Calculated properties

Within r2SCAN and r2SCAN+rVV10, HgCd3Te4 (P-4m2) is found to have a total (electronic + ionic) dielectric constant of 13.0.
Within DFT-r2SCAN, magnesium palladium fluoride (MgPdF₆) (P3̄1c, no. 163) is found to have a total (electronic + ionic) dielectric constant of 5.1.
vacancy-ordered double perovskite Rb₂PdBr₆ was studied in r2SCAN and r2SCAN+rVV10, where its total (electronic + ionic) dielectric constant equals 7.5.
sodium praseodymium telluride (NaPrTe₂) (Fd3̄m, no. 227) was studied in r2SCAN and r2SCAN+rVV10, where its total (electronic + ionic) dielectric constant equals 15.6.
F12 K2 O1 Zr3 (R3̄m, no. 166) was studied in DFT-r2SCAN, where its total (electronic + ionic) dielectric constant equals 9.8.
C₄H₁₂Cu₃Mo₂N₂O₁₀ (P1̄, no. 2) was studied in r2SCAN+U+rVV10 and HSE06, where its total (electronic + ionic) dielectric constant equals 6.5.
magnesium zinc nitride (Mg₅ZnN₄) (Pmmn, no. 59) was studied in DFT-r2SCAN, where its total (electronic + ionic) dielectric constant equals 14.0.
Within DFT-r2SCAN, schiavinatoite (NbBO₄) is found to have a total (electronic + ionic) dielectric constant of 16.8.
gold rhodium oxide (AuRhO₂) (P6₃/mmc, no. 194) was studied in DFT-r2SCAN, where its total (electronic + ionic) dielectric constant equals 13.5.
Within DFT-r2SCAN, LaCO (C2/m) is found to have a total (electronic + ionic) dielectric constant of 14.3.
double perovskite La₂MgRhO₆ was studied in PBEsol+U, where its total (electronic + ionic) dielectric constant equals 23.2.
Within r2SCAN+U and HSE06, FeSO3 (Pnma) is found to have a total (electronic + ionic) dielectric constant of 9.4.
Within r2SCAN+U and HSE06, FeAsO4 (Imma) is found to have a total (electronic + ionic) dielectric constant of 10.2.
Within DFT-r2SCAN, silver zinc vanadium oxide (AgZnVO₄) (I4̄, no. 82) is found to have a total (electronic + ionic) dielectric constant of 8.0.
Within DFT-r2SCAN, Ca4GeP4 (P42/nmc) is found to have a total (electronic + ionic) dielectric constant of 16.4.
F3 S1 Sr3 (R3̄, no. 148) was studied in DFT-r2SCAN, where its total (electronic + ionic) dielectric constant equals 9.7.
Within DFT-r2SCAN, BaAgCuS2 (Cmme) is found to have a total (electronic + ionic) dielectric constant of 19.4.
Y2HfO5 (C2/c) was studied in DFT-r2SCAN, where its total (electronic + ionic) dielectric constant equals 18.2.
Ag3 O7 P2 (Imma, no. 74) was studied in PBEsol+U, where its total (electronic + ionic) dielectric constant equals 10.2.
Within r2SCAN and r2SCAN+rVV10, WMo2Se6 (P-6m2) is found to have a total (electronic + ionic) dielectric constant of 12.1.
scandium vanadium cobalt antimonide (ScVCo₂Sb₂) (Pmn2₁, no. 31) was studied in DFT-r2SCAN, where its total (electronic + ionic) dielectric constant equals 30.9.
Within DFT-r2SCAN, Zn4SeS3 (P-43m) is found to have a total (electronic + ionic) dielectric constant of 8.8.
Cr1 O6 Te1 Y1 (P3̄1c, no. 163) was studied in r2SCAN+U and HSE06, where its total (electronic + ionic) dielectric constant equals 11.8.
Within DFT-r2SCAN, As1 P1 Sn1 Zn1 (I2₁2₁2₁, no. 24) is found to have a total (electronic + ionic) dielectric constant of 14.2.